Calculated properties

Crystal & Space group & System & observed & Theory & Result \\
\hline
TiSnTe$_4$ & P2/m, monoclinic & on the lattice of ZrSnTe4 & - & rSCAN & electronic density of states near the Fermi level (within about 0.2 eV) 0.436 states/eV per atom \\
In$_3$AlO$_6$ & R3, rhombohedral & - & - & GGA-PBEsol & calculated bandgap energy 1.78 eV \\
Y2HfGeO7 & Cm & +1.6% uniaxial strain along [010] & - & SevenNet-0 (machine-learned potential) & E(ε) − E(0) 0.728 meV atom⁻¹; σ$_{uniaxial}$ (tensile > 0) 0.962 GPa \\
Cu & - & - & bulk modulus 142 GPa (fcc) & r²SCAN & incompressibility 164 GPa \\